[r2SCAN+rVV10] Q³ α-cristobalite SiO2(101) surface (4.9 SiOH nm⁻²), band of the O-H stretch of hydrogen-bonded OH bonded to Si (the 2nd highest in wavenumber of 3 such; one mode per cell) at the reacting site after the step O-H* + Si(nPr)(OMe)3 → O-Si(OMe)3* + C3H8, supercell cross-section 1.6 nm² (remark: the product may have lower forms): mean length of the stretching bonds = 0.972 Å, Cartesian force constant between the bond's two atoms (along the bond) = 44.3 eV/Å², hydrogen-bond length from H to O = 1.86 Å